First-principles data

We ran B2GP-PLYP-D3(BJ)//ωB97X-D3(BJ) on the loss of O⁻ from CF3NO on gas-phase electron attachment to leave neutral CF3N (parent molecule: trifluoronitrosomethane) (remark: not checked against measurements) and found that its thermochemical onset at 0 K is 3.47 eV.
We ran r2SCAN on an O atom (bonded to 1 In and 2 Ga; 1.79 Å from the defect) at an O vacancy (charge +2; the missing O was bonded to 1 In and 2 Ga; nearest metals In at 1.8 Å, Ga at 1.9 Å, Ga at 2.2 Å, Ga at 3.5 Å and Zn at 3.7 Å) in amorphous phase of In-Ga-Zn-O with 1:2:1 cation stoichiometry (remark: not checked against measurements; a learned potential made the glass; includes a lasting rearrangement of the glass; without the cell's charged background, about 0.2 eV higher per unit of positive charge; with the core hole its sign may differ) and found that its ΔE_B(O 1s, initial state) with respect to the pristine-film O average is 0.11 eV and its O 1s binding energy shift without final-state effects, relative to the same atom in the absence of the defect is 0.11 eV.
When an ordered alloy formed by replacing 1 out of every 8 As atoms with Sb in GaAs (space group F-43m, no. 216) (Ga8As7Sb (F-43m), uncharged cell, pure shear stress on (111) along [11-2], other stresses zero) is calculated with RPBE (remark: not checked against measurements; earlier instabilities weren't tested), the theoretical shear strength at the first true-stress peak is 4.80 GPa, the γ_eng at τ_peak is 29.8 % and the relative change in ideal shear strength τ_max vs. the pure host is -9.4 %.
We ran HSE06-D3(BJ)//r2SCAN+rVV10 on the reaction OH* + H2 → H* + H2O on Cu native-oxide surrogate, Cu2O(100) with 5.6 bridging OH per square nanometer (1.43 nm² supercell) (remark: not checked against measurements) and found that its E(separated products) − E(separated reactants) is 0.02 eV.
When the gas-phase dissociative electron attachment e⁻ + TeCl(OEt) → TeCl + OEt⁻ is calculated with CCSD(T)//ωB97X-D3(BJ) (remark: not checked against measurements), the thermochemical onset at 0 K is 0.67 eV.
When the reaction CH2CHNH* → CH2CHN* + H* on Al/Ni-terminated NiAl(110) is calculated with RPBE//rev-vdW-DF2, the energy barrier for the surface reaction from the adsorbed initial state is 0.90 eV.
We ran r2SCAN on a Si dangling orbital (•Si≡Ge2O) in the near-interface region of HfO2/SiO2 on (001)-oriented Si0.75Ge0.25 strained to the Si lattice (0.4 Å into the Si0.75Ge0.25 from interface 4, the lower (001) face of Si0.75Ge0.25 against SiO2, total charge 0, reaction: Si-H + NH3 → Si-NH2 + H2) (remark: one path at one site in one model; the products have a lower arrangement; not checked against measurements) and found that its energy of the final configuration relative to an isolated uncharged passivated centre and one NH3 molecule in vacuum is -0.17 eV.
When the reaction MoCl4* + H2 → MoHCl3* + HCl on β-Si3N4(0001) with 6.0 OH and 6.0 NH per nm², carrying the product of O-H* + MoCl5 → O-MoCl4* + HCl (1.50 nm² supercell) is calculated with HSE06-D3(BJ)//r2SCAN+rVV10 (remark: not checked against measurements; the precursor's own reaction is doubtful; the slab has a lower form), the energy barrier with respect to the adsorbed state is 0.96 eV, the transition-state energy referenced to the reactants at infinite separation is 0.91 eV, the ΔE_rxn (separated reactants → adsorbed products) is 0.42 eV, the E(separated products) − E(separated reactants) is 0.79 eV and the desorption energy E_des of the gas-phase product is 0.37 eV.
When cobalt at an interstitial site in diamond cubic Si (M_tot = 2 μ_B at q = +1, M_tot = 1 μ_B at q = 0) is calculated with HISS (remark: the spin is unsure; one charge would lose its carrier to a band; this method missed its lab check), the E(+/0) - E_VBM is 1.51 eV and the E_CBM - E(+/0) is -0.09 eV. When Si (Fd-3m) is measured, the defect level above the valence band is 0.31 eV (for Co, donor, assigned to interstitial Co, site assignment unconfirmed).
We ran r2SCAN + transition-state theory with r2SCAN vibrations on Al5W (space group P6322, no. 182) (Al excess of 0.2 at.%) (remark: this method missed its lab check on diffusion in compounds; a lower path may exist) and found that its Arrhenius activation energy of the c-axis mass-transport diffusion coefficient of complete formula units (not a tracer coefficient) at 300 °C is 5.24 eV, its log10 D_c of whole formula units (D_c in cm²/s, net transport along c, not tracer) at 100 °C is -72.0, its log10 D_c of whole formula units (D_c in cm²/s, net transport along c, not tracer) at 300 °C is -47.3, its log10 D_c of whole formula units (D_c in cm²/s, net transport along c, not tracer) at 400 °C is -40.5, its D_0 for net transport of whole formula units (not tracer), ∥ c is 0.05 cm²/s and its c-axis activation volume for net diffusive transport of whole formula units (not tracer diffusion) is 0.99 atomic volumes.
When gaseous SnCl2(NC4H8) (name: dichloro(pyrrolidino)tin) is calculated with ωB97M-V//ωB97X-D3(BJ) (remark: not checked against measurements), the adiabatic ionization energy (AIE) is 8.00 eV.
When cleavage of hydrogen from surface-bound CH4, with CH3 and H both staying adsorbed, on Mo3Si(110) terminated by silicon is calculated with harmonic transition-state theory on optB88-vdW//rev-vdW-DF2 (remark: the same calculation in rev-vdW-DF2 missed its lab check on barriers; the barrier may be too low, as DFT didn't follow the whole path), the log10(k_f/s⁻¹) at 200 °C is -0.9, the log10(k_f/s⁻¹) at 300 °C is 0.9, the log10(k_f/s⁻¹) at 400 °C is 2.2, the log10 of the reverse rate coefficient in s⁻¹ per surface site at 300 °C, for unit coverages of the reacting species is 5.3 and the log10 of the reactive sticking probability at 300 °C is -10.0.
We ran LAK on r2SCAN geometries on a Ga atom (bonded to 4 O; 3.10 Å from the defect) at interstitial H (charge +1; as a hydroxyl; nearest metals Zn at 2.4 Å, In at 2.6 Å, In at 2.7 Å, Zn at 2.9 Å and Zn at 3.0 Å) in amorphous InGaZnO4 (cooled at 3 K/ps) (remark: such values missed their lab check; a learned potential made the glass) and found that its ⁷¹Ga C_Q is 12.9 MHz.
We ran HISS on Hg on Hf's site in monoclinic HfO2 (space group P21/c) (net spin 1 μB at charge -3 and 0 μB at charge -4, in a metastable form at charge -4) (remark: one charge is never the lowest (negative U); one vibration describes it poorly; such barriers missed their lab check, and real ones can be far lower) and found that its classical electron capture barrier at charge -3 from the configuration coordinate diagram is 0.59 eV and its Marcus barrier for electron capture in charge state -3 is 0.15 eV.
We ran RPBE//rev-vdW-DF2 on the (100) facet of CoSi, Co/Si-terminated, with adsorbed SiH3 (surface cell area 1.17 nm²) (remark: not checked against measurements) and found that its mean reaction energy per adsorbate for forming the adlayer from SiH4(g) and H2(g), at 0.9 nm⁻² is -0.65 eV, its mean reaction energy per adsorbate for forming the adlayer from SiH4(g) and H2(g), at 1.7 nm⁻² is -0.69 eV, its mean reaction energy per adsorbate for forming the adlayer from SiH4(g) and H2(g), at 3.4 nm⁻² is -0.67 eV, its mean reaction energy per adsorbate for forming the adlayer from SiH4(g) and H2(g), at 4.3 nm⁻² is -0.63 eV, its mean reaction energy per adsorbate for forming the adlayer from SiH4(g) and H2(g), at 5.1 nm⁻² is -0.58 eV and its mean reaction energy per adsorbate for forming the adlayer from SiH4(g) and H2(g), at 6.0 nm⁻² is -0.38 eV.
When a single Sn dopant replacing a host atom 4.6 Å under the Ru(10-10) surface is calculated with rev-vdW-DF2 (remark: this method missed its lab check on pure metals), the energy to substitute tin for ruthenium, with solid α-tin and solid ruthenium as reservoirs is 0.84 eV.
When a substitutional phosphorus impurity at the oxygen site in alpha-Al2O3 (space group R-3c, no. 167) (M_tot = 1 μ_B at q = 0, M_tot = 0 μ_B at q = -1) is calculated with DD-r2SCAN (remark: such values missed their lab check), the vertical photoluminescence energy for electron capture at charge 0 is 3.40 eV, the vertical photoionization energy for electron emission from charge state -1 is 5.87 eV, the vertical luminescence energy for valence-band hole capture, initial defect charge -1 is 4.28 eV and the Franck-Condon photoionization energy for hole release from charge 0 is 6.75 eV.
When Rh(211) slab with adsorbed atomic C is calculated with r2SCAN+rVV10//rev-vdW-DF2 (remark: the same calculation in rev-vdW-DF2 missed its lab check; the slab's lower magnetic state isn't used), the formation energy relative to CH4(g) and H2(g) is 0.93 eV.
When interstitial H near the interfaces of SiO2 on 4H-SiC(0001) and (000-1) (1.0 Å into the 4H-SiC from interface 1, the Si face, (0001), of 4H-SiC against SiO2, bonded to 1 C + 1 Si at charge +1, bonded to 3 Si at charge -1) is calculated with HSE06 (remark: one site in one model; its depth differs with its charge), the net spin moment of the cell at charge -1 is 0.00 Bohr magnetons, the d_min of the H atom (bond to Si, q = -1) is 1.78 Å and the Q(H) from IAO analysis, charge state -1 is -0.31 e.
When zinc-blende SiC (3C, F-43m) containing 4.5×10²⁰ B atoms/cm³ in place of 0.926% of the C atoms (periodically repeated neutral dopants, lattice constants fixed at the undoped r2SCAN values, no SOC) is calculated with TASK on r2SCAN geometries (remark: not checked against measurements; its carriers are neither clearly free nor bound; the valence band edge is ill-defined), the theoretical mean energy of the minority-spin in-gap impurity band above the valence band maximum is 0.15 eV, the theoretical lower edge of the minority-spin impurity band in the gap relative to the VBM is 0.00 eV, the theoretical upper edge of the minority-spin impurity band in the gap, measured from the valence band maximum is 0.25 eV, the degree of filling of the minority-spin dopant band in the forbidden gap is 68 %, the B contribution to the minority-spin impurity band in the band gap is 17 % and the contribution from the neighbours of B to the impurity band in the band gap (minority spin) is 17 %.
We ran r2SCAN on interstitial Co in amorphous SiO2 (in charge state +1, E_F = (E_VBM + E_CBM)/2, averaged over the most favourable site per cell) (remark: not checked against measurements; a learned potential made the glass) and found that its E_sol vs. bulk Co is 2.55 eV and its solution energy relative to a free cobalt atom is -2.07 eV.
We ran r2SCAN on Ga-substituted wurtzite Al0.67Sc0.33N (16.7% cation-site substitution) ((0001) film, -2% epitaxial strain, one Al24Sc16Ga8N48 SQS supercell) (remark: the same calculation in r2SCAN+rVV10 missed its lab check) and found that its ε∞ (E ⊥ c) is 5.11 and its ε_zz^∞ (z ∥ c) is 5.32.
We ran transition-state theory on rev-vdW-DF2//r2SCAN+rVV10 on the reaction Mg (adatom) + In (top layer) → Mg (top layer) + In (adatom) (an adatom's exchange into the top layer) on clean InN(10-10) (1.61 nm² cell) (remark: not checked against measurements) and found that its log k (base 10, s⁻¹), 400 °C is 6.7, its log k (base 10, s⁻¹), 550 °C is 7.8 and its log k (base 10, s⁻¹), 700 °C is 8.6.
When gaseous NH2⁻ (singlet, anion of: amino radical) is calculated with ωB97X-D3(BJ), the Hirshfeld charge of the nitrogen atom is -0.90 e and the Hirshfeld atomic charge of each H is -0.05 e.
We ran PBEsol on substitutional Ge on the Cu site at the 1/2⟨110⟩ 60° dislocation in Cu (space group Fm-3m, no. 225) (Burgers vector b = 1/2⟨110⟩, ξ = ⟨110⟩, glide on (111), linear defect density of 1 per 7.6 Å) and found that its Ge nearest-neighbour distance at the dislocation core is 2.46 Å, its q_Löwdin(Ge) at the dislocation core is -1.16 e, its lowest-energy site to core center distance is 3.9 Å and its ΔV/V (Voronoi) of its most favorable site in the clean core is 3.9 %.
When an In atom (bonded to 6 O at 2.09 to 2.38 Å) in amorphous In-Ga-Zn oxide (In:Ga:Zn = 3:1:2) (defect-free, quenched sample 6) is calculated with LAK on r2SCAN geometries (remark: such values missed their lab check, which had only other elements; a learned potential made the glass), the C_Q (e²qQ/h) of ¹¹⁵In is -273 MHz.
We ran HSE06 on r2SCAN geometries on an In atom (bonded to 5 O and 1 H; to 5 O without the defect; 2.10 Å from the defect) at an O vacancy holding one H (charge -1; as H on metal; the missing O was bonded to 4 In; nearest metals In at 2.0 Å, In at 2.1 Å, In at 2.2 Å, In at 2.8 Å and Ga at 3.3 Å) in indium gallium oxide (amorphous, 1 In per 2 Ga) (remark: such values missed their lab check, which had only other elements; a learned potential made the glass; metals trap two of the electrons, and in HSE06 such forms are almost never as stable as charge +1) and found that its C_Q (e²qQ/h) of ¹¹⁵In is -117 MHz.
When a Ti atom (bonded to 1 C at 1.99 Å and 5 N at 2.09 to 2.32 Å; bonded to the added C; 2.0 Å into the electrode from the electrode's outer plane) at interstitial C (in the electrode's outer plane) in a stack of TiN(001)/a-HfO2/TiN(001) MIM structure with 5.2 added oxygen atoms per nm² is calculated with r2SCAN (remark: one small model of the interface; the stack has a lower, rebuilt form; includes a wider rearrangement of the stack; atoms move off their sites), the ground-state Bader charge of Ti is 1.83 e.
We ran r2SCAN ΔSCF on an O atom (bonded to 1 Ti at 2.01 Å and 3 Zr at 2.30 to 2.48 Å; 4.0 Å from the defect's centre; 2.1 Å into the monoclinic ZrO2(010) from the electrode's outer plane) at an O vacancy (2.0 Å into the monoclinic ZrO2(010) from the electrode's outer plane) in a stack of TiN(001)/m-ZrO2(010)/TiN(001) stack with 5.5 extra O atoms per nm² (remark: atoms' shifts narrowly missed their lab check; one small model of the interface; includes a wider rearrangement of the stack; atoms move off their sites; the defect has rebonded away from its first site; the oxide's binding energies are probably too high) and found that its binding energy of the oxygen 1s core level from the Fermi energy, calibrated using one experimental line is 529.94 eV.
When ZrO2 with the monoclinic P21/c structure, Be acceptors on 3.12% of the cation sublattice, O-site vacancies (1.56%) providing charge compensation (in-plane lattice fixed to the polar phase's (001) plane at -2% biaxial strain, most stable orientation of this phase, one Zr31BeO63 special quasirandom structure) is calculated with PBEsol (remark: not checked against measurements), the average low-frequency dielectric constant at constant strain is 19.4, the static ε_zz at fixed strain, z along the film normal, the long axis along z and the twofold axis normal to z is 16.4, the ε_∞ (mean) is 5.24, the minimum principal value of the static relative permittivity tensor at fixed strain is 16.2, the second-largest principal static permittivity at constant strain is 20.7 and the largest principal static relative permittivity ε^S is 21.2.
We ran ωB97M-V/SMD//B3LYP-D4 on the solution-phase reaction H2SO4 + Si(OH)(OSiH3)3 → H2O + Si(OSiH3)3(OS(O)2(OH)) with water as the solvent (pure water as a continuum only, non-dissociated solutes at 1 mol/L) (remark: checked against only a few measurements) and found that its change in Gibbs energy on reaction at 25 °C is 18.0 kJ/mol and its ΔE_rxn (electronic) is -4.4 kJ/mol.
When the reaction O-AlMe(OiPr)* + O3 → O-Al(OiPr)(OOOMe)* (oxidant's insertion; following O-H* + AlMe2(OiPr) → O-AlMe(OiPr)* + CH4; the grafted Al is bonded to one O and one OH of the surface) on α-cristobalite SiO2(101) surface with a single-silanol density of 4.9 nm⁻² (1.63 nm² surface cell) is calculated with RPBE//r2SCAN+rVV10 (remark: not checked against measurements), the pre-reaction adsorption energy, negative when bound is 0.22 eV and the E_rxn (product vs. separated reactants) is -2.50 eV.